crystal & space group & system & method & remark & result \\
\hline
Al5InAs3P3 & P1 & +3.6% uniaxial strain along [100] & SevenNet-0+D3(BJ) (machine-learned potential) & - & total energy per atom referenced to zero strain 8.262 meV per atom; uniaxial stress (tension positive) 3.356 GPa \\
trigonal Cu$_{3}$Se$_{2}$Te & P3m1, no. 156 & (0001) biaxial strain, ε = +2% & RPBE & - & D(E) averaged from about 0.4 eV below to about 0.4 eV above E$_{F}$ 0.363 states/eV per atom \\
wurtzite InBi & - & - & PBE & doubtful & D(E) averaged from about 0.2 eV below to about 0.2 eV above E$_{F}$ 0.058 states/eV per atom \\
LiBaScTeO6 & F-43m & - & r2SCAN & doubtful & E$_{f}$ -2.10 eV atom⁻¹ \\